1. polar orthorhombic (Pca21) Hf0.5Zr0.5O2 with La on 6.25% of the cation sites and compensating vacancies on 1.56% of the O sites, (001) film at -1% biaxial strain, one quasi-random Hf15Zr15La2O63 cell, uniform polarization reversal with the polar and spacer layers swapping roles: r²SCAN+rVV10 (remark: this method missed its lab check; real films switch at far lower fields) intrinsic coercive field from the path's steepest slope (forward) 12.0 MV/cm, intrinsic coercive field from the path's steepest slope (backward) 5.0 MV/cm
2. otherwise clean Si(001)-2×1, with its top three layers of Ge, reaction H* + H* → H2(g) (recombinative desorption) at the two atoms of one dimer (Ge-H and Ge-H), periodic surface cell, 2.36 nm²: transition-state theory on HSE06-D3(BJ)//r²SCAN+rVV10 (remark: r2SCAN+rVV10 missed its lab check on barriers; a higher saddle may lie on the way; other bonds change too; the surface rearranged as it relaxed) log10 of the rate constant of crossing the barrier in s⁻¹ (400 °C) -0.6, log10 of the rate constant of crossing the barrier in s⁻¹ (600 °C) 2.7, log10 of the rate constant of crossing the barrier in s⁻¹ (800 °C) 4.8, log10 of the rate constant of crossing the barrier in s⁻¹ (1000 °C) 6.2
3. interstitial O at the coincidence interface of tetragonal MoSi2(110) with TiN(001), one solute atom per 1.06 nm², matched at 6:12 surface cells, rotated by 1.7°, TiN strained by 2.7% and -3.8%: r²SCAN (remark: not checked against measurements; an idealized interface, with no sites tried inside the TiN) segregation energy from an interstitial site in bulk MoSi2 (negative if bound) (most stable site) -3.59 eV
4. gas-phase dissociative electron attachment e⁻ + V(NEtMe)2 → V(NEtMe)⁻ + NEtMe: r²SCAN-D4//ωB97X-D3(BJ) (remark: not checked against measurements) thermochemical threshold energy at 0 K 2.66 eV
5. p(2×1)-O/Mo(110) (0.5 ML, threefold hollow), Ru atom (bonded to 6 C, and to 2 O and Mo of the surface) of intact adsorbed (benzene)(1,3-cyclohexadiene)ruthenium, adsorbed at a surface density of 0.89 × 10¹⁴ per cm²: r²SCAN on r²SCAN+rVV10 geometries (remark: partly dissociated, with a bond stretched by over 18%; at best metastable, as a reacted form is lower) Bader charge of Ru (ground state) 0.70 e, Bader charge of Ru (with the core hole, counting its charge) 0.42 e, adsorbate's gain of Bader electrons with the core hole (which overstates the charge transfer) 0.87
6. wurtzite Al0.67Sc0.33N with La on 16.7% of the cation sites, (0001) film at -1% biaxial strain, one quasi-random Al24Sc16La8N48 cell: r²SCAN+rVV10 (remark: not checked against measurements) lattice constant a 3.383 Å, lattice constant c 5.218 Å
7. HCN adsorbed on the Si-terminated (112) surface of tetragonal MoSi2: r²SCAN+rVV10//rev-vdW-DF2 (remark: the same calculation in rev-vdW-DF2 missed its lab check on binding energies; the surface itself rearranges) harmonic free energy of adsorption at 10 Pa (200 °C) -0.51 eV, harmonic free energy of adsorption at 10 Pa (300 °C) -0.24 eV, harmonic free energy of adsorption at 10 Pa (400 °C) 0.02 eV
8. clean Rh(111) surface, C atom (in C6H14NSi; bonded to H, N and 2 C; one of 2 alike) of reacted SiH3(NiPr2) (split into C6H14NSi (on Rh) and 3 × H (on Rh)), adsorbed at a surface density of 1.01 × 10¹⁴ per cm²: PBEsol ΔSCF on r²SCAN+rVV10 geometries (remark: not checked against measurements; other products may be lower; the hole is probably overscreened in this small cell; a charge-transfer final state, so the main line may lie higher) core-level C 1s binding-energy shift (relative to C bonded to H, N and 2 C in gaseous SiH3(NiPr2), after adding the adsorbate-free surface's work function) -0.27 eV
9. MgO in Fm-3m, no. 225, diffusion of interstitial Al, path: the lowest for long-range travel, charge +3: HSE (remark: not checked against measurements) migration barrier 1.24 eV, migration volume (positive if pressure raises the barrier) 0.2 Å³, slope of the migration barrier with tensile biaxial strain in the (001) plane -2 meV/%, slope of the migration barrier with tensile strain under uniaxial stress along [110] (minimum over orientations) -11 meV/%, slope of the migration barrier with tensile strain under uniaxial stress along [110] (maximum over orientations) 8 meV/%
10. ruthenium interstitial in amorphous GeSe2, q = 0, average of the lowest-energy sites of the cells: r²SCAN (remark: this method missed its lab check; a learned potential made the glass; the guest binds to a flaw of the glass in some cells) distance from Ru to its nearest atom 2.42 Å
11. gaseous RuH2(PhEt), PhEt: ethylbenzene: ωB97X-D3(BJ) dipole moment 3.17 D
12. amorphous InGaZnO4 generated with a cooling rate of 270 K/ps, metal with a share of the trapped electrons at an O vacancy holding one H (charge -1; with two electrons trapped on metals): LAK ΔSCF on r²SCAN geometries (remark: not checked against measurements; a learned potential made the glass; most sites may ionize in a larger cell; some sites include a lasting rearrangement of the glass; most sites are probably less stable than at charge +1) scatter (1σ) of the core-level Ga 2p binding-energy shift (over 4 sites where that is Ga) 0.12 eV
13. the gas-phase reaction Co(Me-amd)2 → Co(Me-amd)(CH3) + CH3NCNCH3, Me-amd: N,N'-dimethylacetamidinate: PBE0-D3(BJ) (remark: a ground state's spin is unsure; a bond opens before this saddle, over an unknown barrier) magnitude of the transition state's imaginary frequency 390 cm-1, C-C distance in the transition state (breaking bond) 2.251 Å, Co-N distance in the transition state (breaking bond) 3.612 Å, Co-C distance in the transition state (forming bond) 2.123 Å
14. gaseous IrOBr4⁺, singlet, rearranged, cation of: tetrabromooxoiridium: r²SCAN-D4//ωB97X-D3(BJ) electronic energy of the triplet relative to the singlet 0.05 eV
15. dissociation of adsorbed CH2NH into adsorbed CHNH and H on the Co/Si-terminated CoSi2(110) surface: optB88-vdW//rev-vdW-DF2 (remark: the same calculation in rev-vdW-DF2 missed its lab check) activation barrier from the adsorbed reactant 0.70 eV, energy of the transition state relative to the gas-phase reactant -1.30 eV
16. BN in F-43m, vacancy of B next to a vacancy of N, charge +2, spin 1, about C3v symmetry, nucleus: B with 4 N at 1.56 to 1.57 Å, 2.9 Å from the atom with the most spin, mean of 6 alike: DD-PBE0 on HSE06 geometries isotropic ¹¹B hyperfine coupling a -0.95 MHz, axial ¹¹B hyperfine coupling b (A∥ = a + 2b) 0.36 MHz, quadrupole coupling eQVzz/h of ¹¹B -0.09 MHz, net spin on the atom (in its Voronoi cell) -0.002 electrons